Computed values

[r2SCAN+rVV10//rev-vdW-DF2] an adlayer of acac on Al/Cu-terminated θ-CuAl2(101), 1.41 nm² cell, acac: acetylacetonate (remark: not checked against measurements; the surface itself rearranges): coverage-dependent average formation energy per adsorbate, θ = 4.3 nm⁻², relative to CH₄, H₂O and H₂ in the gas phase = 4.70 eV
[r2SCAN meta-GGA] wurtzite GaN (P63mc), N on Ga's site, charge +3, Cs symmetry, local vibrational mode: the 3rd highest of 6: harm. freq. = 869 cm-1, harmonic LVM frequency (defect nitrogen as ¹⁵N instead of ¹⁴N) = 866 cm-1
[harmonic transition-state theory on RPBE//rev-vdW-DF2] Al(C₂H₅)₂(acac)* → Al(C₂H₅)₂* + acac* on RuAl(110) (Al/Ru termination), acac: acetylacetonate (remark: the reactant is unbound in this method, so this means little): log10 of the forward rate constant in s⁻¹ at 200 °C = 7.6, log10 of the forward rate constant in s⁻¹ at 300 °C = 8.6, log10 of the forward rate constant in s⁻¹ at 400 °C = 9.4
[PBE0-D3(BJ) on r2SCAN+rVV10 geometries] Si₂N₂O glass, reaction Si-N + H2S → Si-SH + H-N of one molecule with one Si-N bond, for a single 1.72 Å bond selected for its low transition-state energy, attacked Si coordinated by 1 O and 3 N, leaving N by 3 Si at 87° and 122° to that bond (remark: a learned potential made the glass; the attacked bond doesn't fully break): computed transition-state band gap at Γ = 4.84 eV, computed supercell band gap at Γ in the product state = 4.99 eV
[r2SCAN ΔSCF on HSE06 geometries] HfO2/SiO2 on Si(110), O atom (bonded to 2 Si at 1.60 Å with an angle of 153°; 2.3 Å from the defect's centre; 1.9 Å into the amorphous SiO2 from the SiO2/HfO2 interface nearest the channel's lower face) at interstitial H (charge -1; 0.6 Å into the amorphous SiO2 from the SiO2/HfO2 interface nearest the channel's lower face) in a stack (remark: atoms' shifts narrowly missed their lab check; one small model of the interface): O 1s BE shift vs. the mean BE inside defect-free a-SiO₂ on the channel's top surface = -0.58 eV
[HSE06 hybrid DFT] Co_Mo with adjacent adsorbed H in monolayer 2H-MoS₂ without substrate (remark: such sites, shapes and spins missed their lab check): d(Co–S) to the nearest neighbour at q = -2 = 2.18 Å, net Bader charge of Co in the -2 charge state = 0.61 e, d(H–S) to the nearest neighbour at q = -2 = 1.35 Å, height of the H atom above the outermost atomic plane (q = -2) = 1.12 Å, net Bader charge of H in the -2 charge state = -0.04 e
[r2SCAN on HSE06 geometries] diamond cubic Si (Fd-3m), S on Si's site, charge +1, spin 1/2, about Td symmetry, nucleus: Si with 3 Si at 2.34 Å and 1 S at 2.44 Å, with the most spin, mean of 4 alike: local spin population from Voronoi analysis = 0.114 electrons
[r2SCAN ΔSCF] ZrHfO₄ (Pc, #7), C–Ta defect pair (CO–TaHf), polar orthorhombic phase, Hf and Zr in alternate (001) planes, charge -3, on the O site with 2 Hf at 2.13 to 2.25 Å and 2 Zr at 2.13 to 2.26 Å, atom: O with 1 Hf at 2.05 Å, 1 Ta at 2.13 Å, 2 Zr at 2.18 to 2.44 Å and 3 O at 2.46 to 2.56 Å, 2.1 Å from the defect (remark: such values missed their lab check): O 1s core-level shift relative to the same site in the perfect crystal = -0.31 eV, O 1s BE shift referenced to the mean over O sites in the pristine host = -0.53 eV, initial-state component of the oxygen 1s XPS chemical shift, referenced to the same crystallographic site in the defect-free host = -0.08 eV, ΔEB(O 1s) due to final-state effects (vs. the same site in the pristine host) = -0.23 eV
[LAK on r2SCAN geometries] gallium zinc oxide (amorphous, 5 Ga per 1 Zn), O atom (neighbours Ga at 1.87 Å (which has 4 O), Ga at 1.92 Å (4 O), Ga at 1.92 Å (4 O); 2.08 Å from the defect) at an O vacancy (charge +2; the missing O was bonded to 4 Ga; nearest metals Ga at 2.0 Å, Ga at 2.1 Å, Ga at 2.3 Å, Ga at 2.4 Å and Ga at 3.6 Å) (remark: such values missed their lab check; a learned potential made the glass): ¹⁷O C_Q = 7.04 MHz, EFG asymmetry parameter η = 0.18
[RPBE//rev-vdW-DF2] Ni(CH2CHCH2)Cp adsorbed on Al/Ni-terminated NiAl(110) precovered with 22.4 Ni per nm², cell cross-section 0.94 nm^2 (remark: the same calculation in rev-vdW-DF2 missed its lab check on clean surfaces; it binds differently on the clean surface): change in adsorption energy relative to the clean surface (positive = weaker binding) = -1.80 eV
[transition-state theory with Eckart tunneling on ωB97M-V//ωB97X-D3(BJ)] the gas-phase protolysis Ni(CH2CHCH2)2 + HBr → Ni(CH2CHCH2)Br + CH3CHCH2 (remark: this method missed its lab check on rates): log₁₀ reaction probability per collision (100 °C, high-pressure limit) = -7.6, log₁₀ reaction probability per collision (200 °C, high-pressure limit) = -6.8, log₁₀ reaction probability per collision (300 °C, high-pressure limit) = -6.2, log₁₀ reaction probability per collision (400 °C, high-pressure limit) = -5.8
[binary-encounter-Bethe (BEB) theory on G0W0 levels//ωB97X-D3(BJ)] gaseous MoF5(SMe), name: pentafluoro(methanethiolato)molybdenum (remark: not checked against measurements): total electron ionization (EI) cross-section maximum = 16.3 Å², electron energy at the ionization cross section maximum = 98 eV
[r2SCAN meta-GGA] A-La₂O₃, Hf–N defect pair (HfLa–NO), charge state 0, at the O site coordinated by 4 La at 2.37–2.45 Å (remark: such values missed their lab check): initial-state O 1s core-level binding-energy shift relative to the perfect crystal, averaged over 3 atoms 2.2 Å from the defect center = 0.45 eV, initial-state O 1s core-level binding-energy shift relative to the perfect crystal, averaged over 3 atoms 3.9 Å from the defect center = 0.00 eV, average initial-state O 1s core-level shift (CLS, binding-energy scale) from pristine bulk for 3 atoms in the shell 4.0 Å from the defect center, lower in value of the shell's 2 environments = -0.16 eV, initial-state ΔEB(O 1s) w.r.t. perfect crystal (one atom at r = 4.0 Å from defect center, higher-valued of 2 site types at this r) = 0.05 eV
[r2SCAN+rVV10] wurtzite Al₀.₆₇Sc₀.₃₃N co-doped with Zn on 2.08% of cation sites and O on 2.08% of anion sites, zero stress, single Al₃₁Sc₁₆ZnN₄₇O SQS, homogeneous polarization switching via the nonpolar h-BN-like phase: spontaneous polarisation along c, taken as half the switched charge = 108.0 μC/cm², average relative displacement of anions and cations on polarization reversal = 1.031 Å, mean effective charge of an anion over its switching displacement = -3.01 e
[ωB97M-V with measured sublimation enthalpies and rev-vdW-DF2's formation energy of the solid] the reaction 2 RuCl4(g) + 11 AlH(CH3)2(g) → Ru2Al3(s) + 8 AlH(CH3)Cl(g) + 3/2 H2(g) + 14 CH3(g) (remark: this method missed its lab check): reaction enthalpy at 298 K = 4.69 eV
[RPBE ΔSCF on r2SCAN+rVV10 geometries] clean Rh(111), surface Rh atom (bonded to 9 Rh, and to C and Co of the adsorbate; 0.2 Å above the adsorbate-free surface's top heavy atom; one of 2 alike) beside intact adsorbed CoCp2, θ = 1.01 nm⁻² (remark: its lab check passed, but had no case like this; partly dissociated, with a bond stretched by over 18%; includes a rearrangement of the slab): BE(Rh 3d5/2) relative to the Fermi edge with single-line experimental calibration = 307.03 eV, Rh 3d5/2 chemical shift referenced to the substrate's own Rh 3d5/2 line = -0.19 eV
[r2SCAN ΔSCF on r2SCAN+rVV10 geometries] bare monoclinic ZrO2(-111), C atom (bonded to N and 3 C; one of 2 alike) of intact adsorbed SiH2(NHtBu)2, coverage 0.75 per nm² (remark: its lab check passed, but had no case like this): C 1s BE (vs. E_vac of the adsorbate-free surface, one-point calibration to experiment) = 291.02 eV
[RPBE//r2SCAN+rVV10] F/4H-SiC(11-20) at 18.6 F per nm², starting from the bare surface, 1.07 nm^2 surface supercell (remark: a rebuilt layer, which a real surface needn't reach; r2SCAN+rVV10 missed its lab check on level shifts): shift of the vacuum level from the unmodified surface, relative to the potential deep in the slab = 1.54 eV
[r2SCAN-D4/SMD//B3LYP-D4] H₃PO₄-aided aqueous reaction of water with the SiCN model cluster SiF₃-N(CH₃)SiH₃ that breaks the Si–N bond, plus 3 explicit H2O, etchant conc. 1 M, proceeding associatively (remark: this method missed its lab check): Gibbs free energy of the third intermediate (adduct) relative to the separated reactants at 25 °C = -42.3 kJ mol⁻¹, ΔG(TS4) vs. separated reactants (Si-O breaks, H transfer, 25 °C) = 4.8 kJ mol⁻¹, Gibbs free energy of the fourth intermediate (adduct) relative to the separated reactants at 25 °C = -19.3 kJ mol⁻¹, G(product complex) − G(separated reactants) at 25 °C = -36.6 kJ mol⁻¹
[rev-vdW-DF2] α-quartz SiO2(10-10) with 7.6 vicinal silanols per nm², ordered monolayer of the silanetriol C10H7F17O3Si (O-H* + R-Si(OH)3 → O-Si(OH)2R* + H2O, R = 1H,1H,2H,2H-perfluorodecyl), packing density 2.55 molecules/nm², 2 per supercell (remark: this kind of calculation missed its lab check; the silanes aren't cross-linked): molecular layer thickness, taken as the vertical distance from the uncoated surface's top atom to the layer's top atom, H not counted = 11.8 Å
[rev-vdW-DF2] Mo(C6H6)2 adsorbed on Mo(321) precovered with 6.6 CO per nm², 1.67 nm² cell (remark: this method missed its lab check on clean surfaces; a bond is so stretched that an adsorbate may be little more than its pieces): ΔE_ads (negative for stable adsorption) = -3.64 eV
[r2SCAN meta-GGA] V_Ga + 3 H near the Al₂O₃/GaN(0001) interface, depth 3.4 Å in the GaN, Ga-polar (0001) face against Al₂O₃, interface 1 (remark: one site in one model; the defect moves or rebonds away from this site; includes a wider rearrangement of the stack; not checked against measurements): passivation reaction energy relative to H₂ molecules, with the Fermi level at GaN midgap (negative if exothermic) = -6.66 eV
[HSE06 hybrid DFT] near-interface In_Si in the Si₃N₄/Si(001) system, 3.9 Å deep in Si, measured from interface 1 (remark: one site in one model; a metastable level; this method missed its lab check): (+1/0) charge transition level above the Si VBM = 0.41 eV, (0/-1) charge transition level above the Si VBM = 0.18 eV
[r2SCAN+rVV10 on rev-vdW-DF2 geometries] clean Al(111), ordered monolayer of the alkyne C14H26 (R-C≡CH → RCC* + ½ H2, R = dodecyl), packing density 3.63 molecules/nm², 1 per supercell (remark: this kind of calculation missed its lab check; such changes were mostly too negative; a thicker slab binds a little more weakly): change in work function after coating (Δφ) = -1.31 eV
[PBE0-D3(BJ)/SMD//B3LYP-D4 with no outer waters] aqueous conversion of [La(C6H6O7)(H2O)7]⁺ (capped square antiprismatic, singlet, ligand bound by 2 carboxyl O, protonated at alcohol O and carboxyl O) to [La(C6H6O7)(H2O)5]⁺ (dodecahedral, singlet, ligand bound by 1 alcohol OH and 2 carboxyl O, protonated at carboxyl O and coordinated alcohol O), balanced by liquid water; ligand, in any protonation state: citrate (remark: not checked against measurements): standard Gibbs energy difference (products − reactants) at 25 °C = -23.2 kJ mol⁻¹
[PBEsol + Kubo-Greenwood] cubic CoSi₂ (Fm-3m, #225), In randomly substituted for Si, concentration 4% on the silicon sublattice, 2.9 per 100 sites overall, frozen ions, orientationally averaged: ρ_res = 10.5 μΩ-cm, specific residual resistivity of the defects ρ0/c = 3.6 μΩ cm per % of sites
[DFT (PBEsol)] isolated Zr adatom at a close-packed step edge of Nb(110): distance to the nearest Nb atom at the step's foot = 2.73 Å, Bader charge at the foot of the step = 0.44 e, Hirshfeld spin moment, absolute value, at the step's foot = 0.00 μB
[rev-vdW-DF2 on r2SCAN+rVV10 geometries] OSG (SiCOH) with a Si-CH₂-Si to Si-O-Si ratio of 1:3 (Si₃₂C₁₆O₄₈H₃₂ cell), reaction Si-C + CH3OH → Si-OCH3 + H-C of one molecule with one Si-C bond, lowest among the bonds of this kind examined (remark: the same calculation in r2SCAN+rVV10 missed its lab check on reaction energies; the glass is a bond-switching model): reaction energy ΔE referenced to the isolated molecule and the bare glass, negative if favorable = -1.20 eV
[r2SCAN+rVV10 on r2SCAN geometries] Ir dissolved interstitially in a-SiCN:H with 21% H, average of the lowest-energy sites of the cells (remark: not checked against measurements; the glass is a bond-switching model; the guest binds to a flaw of the glass in some cells; inside a band): (3+/+) transition level above the valence band = -0.19 eV
[HSE06 + one-dimensional multiphonon theory] zinc-blende GaP (F-43m, #216), substitutional Ag impurity at the Ga site (AgGa), μ_tot(q = +1) = 3 μB, μ_tot(q = 0) = 2 μB (remark: the spin is unsure; such values missed their lab check badly, and real capture can be far faster): hole capture cross-section σp at 300 K via direct multiphonon emission, defect charge q = 0 before capture = 4e-15 cm², hole capture cross-section σp at 150 K via direct multiphonon emission, defect charge q = 0 before capture = 3.3e-15 cm², hole capture cross-section σp at 450 K via direct multiphonon emission, defect charge q = 0 before capture = 3.8e-15 cm², Cp (300 K, direct multiphonon capture, defect charge q = 0 before capture) = 5.7e-08 cm³/s, activation energy of the hole capture cross section near 300 K for charge state 0 = 0.00 eV
[rev-vdW-DF2] bilayer GaSe (parallel, AbbA BccB → AbbA CaaC sliding), P = 8 GPa along the layer normal, ABC notation starting at the bottom, uppercase for anion sites (remark: not checked against measurements; sensitive to the choice of valence shells): shear domain-wall energy per unit length in the FK model = 1.548 eV/nm, tensile domain wall energy γDW from the Frenkel-Kontorova model = 2.485 eV/nm, tensile DW width (FK model) = 2.80 nm
[DFT (PBEsol)] OH-terminated α-Al₂O₃(0001) with 15.3 bridging OH nm⁻², band of the O-H stretch of hydrogen-bonded OH bonded to two Al (one mode per cell) at the reacting site after the step O-SiMe3* + Al2Me6 → O-Al2Me5* + SiMe4 (earlier: SiMe3(NMe2) binds at O-H and loses NMe2 as HNMe2), supercell cross-section 1.4 nm² (remark: not checked against measurements; the product may have lower forms; rough, from few k-points): IR intensity per cell summed over both in-plane directions = 140 km/mol